Simulation summary

- rutile-type TiO₂ with 1 Si substituted for Ti per 8 formula units, coherent (110) epilayer on MoO₂ substrate, SG Cm, ideal rutile crystal axes (a ≤ b): LDA (remark: not checked against measurements; for one orientation of the dopants) lattice constant a 4.674 angstrom, cell parameter along the b axis 4.674 angstrom, lattice parameter c 2.758 angstrom, V_cell/Z 30.07 Å³, max. cell-angle deviation from 90° 3.4 deg
- CH₃CH₂CHCH₂(ads) → CH₃CHCHCH₂(ads) + H(ads) on the Mo(110) surface: optB88-vdW//rev-vdW-DF2 (remark: not checked against measurements) reaction energy with each species adsorbed separately -0.50 eV
- an isolated pair of neutral Fe and Zr atoms, lowest electronic state found: scalar-relativistic r2SCAN HOMO energy at 1.2 Å -3.66 eV, HOMO energy at 1.3 Å -3.71 eV, HOMO energy at 1.4 Å -3.79 eV, HOMO energy at 1.5 Å -3.90 eV, HOMO energy at 1.6 Å -4.02 eV, HOMO energy at 1.8 Å -3.74 eV
- aqueous cleavage of the Sn-O bond of Sn(OH)3-OSn(OH)3 (a cluster model of SnO2) by oxalic acid, 3 additional explicit water molecules, 1 M etchant, pathway in which the metal first binds the incoming group: ωB97M-V/SMD//B3LYP-D4 (remark: this method missed its lab check; rough, as its top isn't a saddle; the metal has fewer neighbors than in many solids, so may react far more easily than its film; the metal may hold too few waters; ωB97M-V's barriers on metals are below measured ones; forms with a further bridge, which can be much lower, were left out) gas-phase electronic contribution to the activation free energy at 25 °C 3.2 kJ/mol, ΔΔG‡_solv (continuum model, 25 °C) 50.4 kJ/mol, zero-point vibrational energy (ZPVE) contribution to the Gibbs energy of activation at 25 °C 0.1 kJ/mol, thermal enthalpy correction to ΔG‡ (excluding ZPE) at 25 °C -1.2 kJ/mol, −TΔS‡ at 25 °C 2.4 kJ/mol
- gas-phase addition pathway from WOCl₄ + SiH₄ to W(SiH₃)(OH)Cl₄: ωB97X-D3(BJ) Hirshfeld atomic charge on tungsten in reactant 1 0.69 e, second reactant's reacting H–Si bond length 1.48 angstrom, MBO(H–Si) for the reacting bond in the second reactant 0.96
- two-atom system of uncharged Mn and Mo in free space, lowest state identified, spin-unrestricted SCF: scalar-relativistic r2SCAN expectation value of the S² operator with the atoms 0.25 Å apart 0.75, expectation value of the S² operator with the atoms 0.3 Å apart 0.76, expectation value of the S² operator with the atoms 0.35 Å apart 0.76, expectation value of the S² operator with the atoms 0.4 Å apart 0.76, expectation value of the S² operator with the atoms 0.45 Å apart 0.77, expectation value of the S² operator with the atoms 0.5 Å apart 0.79
- gas-phase reaction MoOF4 + cyclo[NHSiH2NHSiH2] → MoO(cyclo[NSiH2NHSiH2])F3 + HF, second reactant: a molecular model of a silazane ring of two Si; surface modeled: silicon nitride: PW6B95-D3(BJ)//ωB97X-D3(BJ) (ωB97X-V for some structures) (remark: not checked against measurements; a structure keeps a stray imaginary mode) activation enthalpy at 298 K relative to the separated reactants on the singlet surface 17.7 kJ/mol
- [NiCl₃(H₂O)₃] (solvent: water), geometry: octahedral, multiplicity: 2: B3LYP-D4/C-PCM with no outer waters (remark: spin-contaminated) shortest bond distance d(Ni–Cl) 2.238 angstrom, d_max(Ni–Cl) 2.252 angstrom, shortest Ni–Ow bond distance 2.017 angstrom, longest Ni–O(aqua) distance 2.145 angstrom
- reaction AlH2(acac)* → AlH(acac)* + H* on Al/Co-terminated CoAl(110), acac: acetylacetonate: rev-vdW-DF2 d(Al–H) at the transition state for the bond being cleaved 2.29 angstrom, transition-state imaginary-mode wavenumber with immobile slab atoms, sign dropped 378 cm-1, net Bader charge on the adsorbate in the activated complex 0.45 e
- Rh(acac)3* on Rh(111) with 15.9 Si* per nm², 1.57 nm² cell, acac: acetylacetonate: r2SCAN+rVV10//rev-vdW-DF2 (remark: the same calculation in rev-vdW-DF2 missed its lab check on clean surfaces; the slab's lower magnetic state isn't used) energy of adsorption (negative = exothermic) -0.71 eV
- scission of the Si-N bond of Si(NH₂)₂F-NHSiH₃ (a Si3N4 model cluster) by H₂F₃⁻ in aqueous solution, 3 additional explicit water molecules, 1 M etchant, associative mechanism: PBE0-D3(BJ)/SMD//B3LYP-D4 (remark: this method missed its lab check) Int3 adduct free energy vs. free reactants (25 °C) -40.1 kJ/mol, ΔG‡ of TS4 measured from the separated reactants at 25 °C (step with 2 H transfers) -31.4 kJ/mol, Gibbs free energy change from the separated reactants to the fourth intermediate (an adduct) at 25 °C -52.3 kJ/mol, G(TS5) − G(separated reactants) at 25 °C for the step with 2 H transfers -32.6 kJ/mol, Gibbs energy change from the separated reactants to the fifth intermediate (adduct) at 25 °C -71.3 kJ/mol, free-energy change at 25 °C on going from the separated reactants to the sixth transition state (cleavage of the Si-N bond) -28.5 kJ/mol
- polar orthorhombic (Pca21) HfO₂ with Sn on 12.5% of the cation sites, 0 GPa, Hf₂₈Sn₄O₆₄ quasirandom supercell, single configuration: LDA (remark: not checked against measurements) K_VRH 220 GPa, isotropic aggregate shear modulus, (GV + GR)/2 115 GPa
- aqueous oxidation of the Si-Si bond of SiH2(OH)-SiH2BH3⁻ (a cluster model of boron-doped silicon) by peracetic acid, 1 M etchant, +3 explicit H2O, multi-step oxidation: ωB97M-V/SMD//B3LYP-D4 (remark: this method missed its lab check) Gibbs free energy of activation ΔG‡ at 25 °C for the greatest climb from the reactants or any previously reached minimum 96.5 kJ/mol, log10 of the reaction rate per bond in 1/s from the Eyring equation at 25 °C with 1 M etchant -4.1, log_10 of the per-bond second-order Eyring rate constant (M⁻¹ s⁻¹) at 25 °C in the dilute limit -4.1
- bare W(110), ordered monolayer of the phosphonic acid C10H6F17O3P (R-PO(OH)2 → RPO3* + H2, R = 1H,1H,2H,2H-perfluorodecyl), 3.54 molecules per nm², 1 per cell: optB88-vdW on rev-vdW-DF2 geometries (remark: this kind of calculation missed its lab check; such changes were mostly too negative; noisy by about 0.05 eV) work function shift ΔΦ on coating 0.34 eV
- hydroxylated α-cristobalite SiO₂(101) (single silanols, 4.9 OH/nm²), band of the O-H stretch of OH bonded to Hf and Si (one mode per cell) at the reacting site after the step O-H* + Hf(OMe)4 → O-Hf(OMe)3* + MeOH, 1.6 nm² supercell: r2SCAN+rVV10 (remark: not checked against measurements; the product may have lower forms) absolute IR intensity A per cell (E-field perpendicular to the surface) 16 km/mol
- LiF(100) facet, ligand transfer F* + AlCl(CH3)2 → CH3* + AlFCl(CH3), which hands CH3 to a top Li atom (originally bonded to 5 F), surface unit cell of 1.18 nm²: r2SCAN+rVV10 C-Li separation at the saddle point (bond formed in the reaction) 2.79 angstrom, Al-F separation at the saddle point (bond formed in the reaction) 1.88 angstrom, aluminum-carbon distance in the transition-state geometry, for the bond that breaks 2.58 angstrom, fluorine-lithium distance in the transition-state geometry, for the bond that breaks 4.59 angstrom, lower bound on the imaginary frequency of the transition state 183 cm-1
- bare Ru(0001) slab, reaction CH3S* → CH3* + S* at a full inhibitor layer of methanethiol (bound by MeSH → CH3S* + ½ H2; 6.3 per nm²), 1.57 nm² surface unit cell: transition-state theory on rev-vdW-DF2//r2SCAN+rVV10 (remark: r2SCAN+rVV10 missed its lab check on layers' densities and losses; the product can fall back, so it assumes a further step that takes 1 s; the products may lie far above their lowest places) lg(r_net / s⁻¹) per site, competing pathways excluded, T = 150 °C 0.2, lg(r_net / s⁻¹) per site, competing pathways excluded, T = 250 °C 0.2, lg(r_net / s⁻¹) per site, competing pathways excluded, T = 350 °C 0.1, lg(r_net / s⁻¹) per site, competing pathways excluded, T = 450 °C 0.1
- a-In-Ga-O (cation ratio In:Ga = 1:1), In atom (bonded to 6 O; to 5 O without the defect; 3.83 Å from the defect) at an O vacancy holding one H (charge -1; as H on metal; the missing O was bonded to 2 In and 1 Ga; nearest metals In at 1.8 Å, In at 2.1 Å, Ga at 2.1 Å, In at 3.7 Å and Ga at 3.7 Å): HSE06 on r2SCAN geometries (remark: such values missed their lab check, which had only other elements; a learned potential made the glass; metals trap two of the electrons, and in HSE06 such forms are almost never as stable as charge +1) ¹¹⁵In quadrupolar coupling constant C_Q -118 MHz
- O_3≡Si• defect near the interface of SiO₂ on the polar faces of 4H-SiC, 4.6 Å into the amorphous SiO2 from interface 1, the Si face, (0001), of 4H-SiC against SiO2, total charge 0, reaction: Si• + H2 → Si-H + H: HSE (remark: one path at one site in one model; this method missed its lab check) EIS − E(DB⁰) − E(H₂, gas) 0.04 eV, TS energy referenced to the separated reactants, neutral dangling bond and gas-phase H₂ 0.50 eV, EFS relative to neutral DB + H₂(g) 0.33 eV, reaction energy from isolated reactants to isolated products 0.29 eV
- reaction Nb(CH₃)₃Cl₂(g) + Si₂H₆(g) → Nb(SiH₃)(CH₃)₃Cl(g) + SiH₃Cl(g): ωB97M-V//ωB97X-D3(BJ) Eckart transmission coefficient for the highest-energy transition state at 100 °C 1, Eckart transmission coefficient for the highest-energy transition state at 200 °C 1, Eckart transmission coefficient for the highest-energy transition state at 300 °C 1, Eckart transmission coefficient for the highest-energy transition state at 400 °C 1
- β-Si3N4 in P63/m, N on Si's site, charge 0, C1 symmetry: r²SCAN (remark: further local modes may be missing) average distance between the defect N atom and 3 neighboring N atoms 1.454 angstrom, total spin magnetic moment 1 μB
- a-HfO₂ with a surface OH coverage of 6.7 per nm², reaction O-H* + HfCpCl3 → O-HfCl3* + CpH (HfCpCl3 = trichloro(cyclopentadienyl)hafnium), 10 Pa gas pressure, 1.19 nm² cell: transition-state theory on r2SCAN+rVV10 (remark: this method missed its lab check on sticking probabilities; one patch of a glass that a learned potential made) lg(r_net / s⁻¹) per site, competing pathways excluded, T = 150 °C 1.4, lg(r_net / s⁻¹) per site, competing pathways excluded, T = 250 °C 3.6, lg(r_net / s⁻¹) per site, competing pathways excluded, T = 350 °C 4.0, lg(r_net / s⁻¹) per site, competing pathways excluded, T = 450 °C 4.0
- an O vacancy near the interface of SiO2 on Si3N4, 1.4 Å into the amorphous SiO2 from interface 2, at a site bonded to 2 Si: HSE (remark: one site in one model) net spin moment, q = +1 1 μB, shortest distance between Si atoms on opposite sides of the vacancy, charge state +1 3.85 angstrom, Hirshfeld spin population of the most spin-polarized atom, Si, charge state +1 0.64 μB
- diamond cubic Si in Fd-3m, Se on Si's site next to interstitial H, charge +1, C3v symmetry, atom: the defect's H, with 1 Si as neighbours: r²SCAN largest principal self-force constant with all other atoms frozen 13.9 eV/Å², intermediate principal value of the onsite force-constant tensor Φii (all other atoms clamped) 2.34 eV/Å², on-site force constant along the softest direction (all other atoms fixed) 2.28 eV/Å², harmonic zero-point energy difference (H minus D) 63 meV
- a shorted capacitor of wurtzite Al0.67Sc0.33N (0001) between Al(111) electrodes, 8 cation planes thick, ordered alloy with zigzag chains of the rarer cation, fcc Al strained to fit the film, abrupt single-domain model: self-consistent HSE06 on r2SCAN+rVV10 geometries (remark: the same calculation in HSE06 missed its lab check; an electrode reconstructed; a hybrid is unreliable in the metal) electron Schottky barrier height with polarization pointing away from the interface 1.32 eV, electron barrier height for polarization directed toward the interface 1.48 eV, hole Schottky barrier height with polarization pointing away from the interface 2.94 eV, hole Schottky barrier height with polarization pointing toward the interface 2.78 eV
- gaseous GeFBr2⁺, cation of: dibromofluorogermyl radical: ωB97M-V//ωB97X-D3(BJ) spin multiplicity of the ground state 1
- surface reaction CpH(ads) → Cp(ads) + H(ads) on CoSi(100) with Co/Si termination: RPBE//rev-vdW-DF2 (remark: not checked against measurements) reaction energy with each species adsorbed separately 0.08 eV
- extra molybdenum atom in porous organosilicate glass (SiCOH) with a 2:3 methyl-to-Si ratio, net charge +1, mean of per-cell minimum-energy sites: r²SCAN (remark: the glass is a bond-switching model) q_Bader(Mo) 1.49 e, net spin moment 3 μB
- an extra Mo atom in amorphous WN, relaxed from the largest voids, mean over sites: r²SCAN (remark: this method missed its lab check; a learned potential made the glass; a lower path may be missing; other atoms move most in some hops; single hops understate the barrier to diffusion) minimum single-hop barrier 1.47 eV, E_sol at the saddle point of the easiest hop, referenced to bulk Mo 1.44 eV
- [WO(C₄H₄O₅)(OH)₂] (solvent: water), distorted octahedral, singlet, ligand bound by 1 alcohol O and 2 carboxyl O, protonated at carboxyl O; ligand, in any protonation state: L-malate: B3LYP-D4/C-PCM with no outer waters internuclear distance between the most positively charged H and the O bonded to it 0.978 angstrom, vibrational ZPE 311.9 kJ/mol, ligancy of W 6
- transition state of the gas-phase protolysis Si(CH3)3(N(CH3)2) + N2H4 → Si(CH3)2(N(CH3)2)(NHNH2) + CH4, on the singlet potential energy surface: ωB97X-D3(BJ) H···C separation in the nascent bond 1.61 angstrom, Mayer bond order of the forming H-C bond 0.36
- amorphous oxide with a metal composition of In:Ga:Zn = 2:3:1, O atom (bonded to 2 In and 1 Ga at 1.85 to 2.10 Å), sample 1, generated by quenching, no defect introduced: r2SCAN with semicore states (remark: such values missed their lab check; a learned potential made the glass) ¹⁷O QCC (C_Q) 6.12 MHz